crystal  symmetry  system  method  remark  result
ZrSe2/Ga2Se3 heterobilayer with polar α-In2Se3-type Ga2Se3  -  1×1-on-1×1 interface, polar layer strained to the common lattice, its dipole oriented away from the ZrSe2 adjoining its hexacoordinate side  rev-vdW-DF2 with spin-orbit coupling  not checked against measurements  VB edge position at Γ relative to E_vac on the upper side -5.604 eV; contribution of layer 1 from the bottom to the valence band maximum 1 %; contribution of layer 2 from the bottom to the valence band maximum 99 %; M-valley conduction band edge E_c relative to the vacuum level on the upper side -5.388 eV; CBM weight on layer 1 from the bottom 10 %; CBM weight on layer 2 from the bottom 90 %
underdense amorphous InGaZnO4 of density 5.53 g/cm³  -  Ga atom (bonded to 4 O; 3.88 Å from the defect) at an O vacancy holding two H (charge 0; as two H on metals; the missing O was bonded to 2 In and 2 Zn; nearest metals In at 2.0 Å, Zn at 2.2 Å, In at 2.3 Å, Zn at 2.5 Å and Zn at 3.5 Å)  HSE06 on r2SCAN geometries  such values missed their lab check; a learned potential made the glass; the sign means little, as η is near 1  ⁷¹Ga quadrupolar coupling constant C_Q -15.0 MHz
gaseous Ru(EtCp)Et(CO)  -  name: carbonyl(ethyl)(ethylcyclopentadienyl)ruthenium  r2SCAN-D4//ωB97X-D3(BJ)  not checked against measurements  first vertical ionization energy 7.30 eV; adiabatic ionisation energy 6.88 eV; adiabatic electron affinity EA_ad (anion undergoes rearrangement) 0.77 eV; vertical electron detachment energy of the rearranged anion 1.71 eV
dried a-SiO2 slab with a free OH coverage of 1.4 nm⁻² and strained Si exposed at the surface  -  surface O atom (bonded to Si, and to C of the adsorbate; 1.8 Å below the adsorbate-free surface's top heavy atom) beside reacted CF2 (inserted into a surface Si-O bond), θ = 0.69 nm⁻²  r2SCAN+rVV10  one small patch, and a learned potential made the glass; the surface is metastable, as it has a lower form; other products may be lower  O-Si bond distance 1.64 Å; r(O_surf–C_ads) 1.37 Å
clean (110) surface of molybdenum  -  surface Mo atom (bonded to 10 Mo, and to O of the adsorbate; 0.1 Å above the adsorbate-free surface's top heavy atom; one of 3 alike) beside the adsorbed product of the step OH* → O* + H* (earlier: OH is adsorbed alone), θ = 0.89 nm⁻²  PBEsol ΔSCF on r2SCAN+rVV10 geometries  the product may have lower forms  Mo 3d5/2 XPS peak position on a Fermi-referenced binding-energy scale calibrated with one measured line 227.97 eV; Mo 3d5/2 CLS relative to the substrate component 0.08 eV
gaseous CH2FCF3  -  name: 1,1,1,2-tetrafluoroethane  binary-encounter-Bethe (BEB) theory on Hartree-Fock orbitals with an ωB97M-V threshold  not checked against measurements; its ionization threshold is unsure  position of the maximum in the electron ionisation cross-section 119 eV
Gd-doped polar orthorhombic Hf0.5Zr0.5O2 (Pca2₁) with Gd on 6.25% of cation sites and charge-compensating vacancies on 1.56% of O sites  -  fully relaxed (zero stress), one Hf15Zr15Gd2O63 SQS realization, single ferroelectric domain, Voigt axes 1 ∥ long lattice vector and 3 ∥ P counted from fluorite  DFT (PBEsol)  not checked against measurements  C44 81 GPa; C55 76 GPa; C66 111 GPa
Si(OEt)4 adsorbed on fluorinated α-Al2O3(0001), with 15.3 bridging F per nm²  -  not dissociated, surface concentration 0.73E14 cm-2  ωB97M-V//r2SCAN+rVV10  not checked against measurements  adsorption energy E_ads (negative = exothermic) -0.74 eV
Ni on the Si site at the (011) twin boundary in C54 TiSi2  -  1 solute atom per 1.13 nm², axes chosen with a < b < c  r2SCAN meta-GGA  not checked against measurements  solute binding energy at the most stable site relative to a substitutional site in bulk TiSi2, negative if bound -0.55 eV
monoclinic HfO2  #14  substitutional Ru on the Hf site, charge +1, spin 3/2, about C1 symmetry, nucleus: O with 1 Ru at 2.06 Å and 3 Hf at 2.20 to 2.43 Å, 2.06 Å from the atom with the most spin  HSE06 hybrid DFT  -  smallest-magnitude principal value of the ¹⁷O hyperfine tensor 2.31 MHz; intermediate-magnitude principal value of the ¹⁷O hyperfine tensor -6.04 MHz; principal component of A(¹⁷O) with the largest absolute value -8.32 MHz; core correction A_1c to the ¹⁷O Fermi-contact hyperfine coupling 3.72 MHz
Mn adatom on pristine freestanding monolayer h-BN  -  adatom at its binding site  r2SCAN+rVV10  this method missed its lab check  atom-to-midplane distance of the sheet 3.44 Å
Ge  #227  interstitial iron atom at an extrinsic-type stacking fault lying in the (111) plane, charge state 0  r2SCAN (VASP)  not checked against measurements; the reference site may not be converged  energy of segregation to the preferred site within or next to the fault (negative when segregation is favored) -0.135 eV